First-principles data

According to LAK on r²SCAN geometries, a Zn atom (neighbours O at 1.88, 1.95, 2.05 and 2.12 Å; nearest metal In at 2.96 Å; 2.42 Å from the defect) at an O vacancy (charge +1; the missing O was bonded to 2 In and 2 Zn; nearest metals In at 1.9 Å, In at 2.2 Å, Zn at 2.4 Å, Zn at 3.1 Å and Zn at 3.6 Å) in underdense amorphous InGaZnO₄ of density 5.53 g/cm³ (remark: not checked against measurements; a learned potential made the glass; the isotropic part lacks core polarization; this form is never the stable one in HSE06) has an isotropic ⁶⁷Zn hyperfine coupling of 23.1 MHz, a principal ⁶⁷Zn hyperfine value (smallest in size) of 20.7 MHz, a principal ⁶⁷Zn hyperfine value (middle in size) of 21.9 MHz and a principal ⁶⁷Zn hyperfine value (largest in size) of 26.8 MHz.
According to HSE06 on r²SCAN geometries, the metal with the most spin at an O vacancy (charge +1) in amorphous In-Ga-Zn oxide (In:Ga:Zn = 1:3:6) (remark: not checked against measurements; a learned potential made the glass; the isotropic part lacks core polarization; such forms are almost never the stable ones; some sites may ionize in a larger cell) has an isotropic ⁶⁷Zn hyperfine coupling (mean over 10 sites where that is Zn) of 326 MHz, an isotropic ⁶⁷Zn hyperfine coupling (lowest of 10 sites where that is Zn) of 174 MHz, an isotropic ⁶⁷Zn hyperfine coupling (highest of 10 sites where that is Zn) of 509 MHz and a scatter (1σ) of the isotropic ⁶⁷Zn hyperfine coupling (over 10 sites where that is Zn) of 116 MHz.
According to LAK on r²SCAN geometries, a Zn atom (neighbours O at 1.92, 1.93, 1.94 and 2.28 Å; nearest metal Ga at 2.72 Å; 2.33 Å from the defect) at an O vacancy (charge +1; the missing O was bonded to 1 Ga and 2 Zn; nearest metals Ga at 1.7 Å, Zn at 2.0 Å, Zn at 2.3 Å, Ga at 3.2 Å and Ga at 3.5 Å) in gallium zinc oxide (amorphous, 1 Ga per 2 Zn) (remark: not checked against measurements; a learned potential made the glass; the isotropic part lacks core polarization; this form is never the stable one in HSE06) has an isotropic ⁶⁷Zn hyperfine coupling of -9.8 MHz, a principal ⁶⁷Zn hyperfine value (smallest in size) of -7.3 MHz, a principal ⁶⁷Zn hyperfine value (middle in size) of -10.1 MHz and a principal ⁶⁷Zn hyperfine value (largest in size) of -12.1 MHz.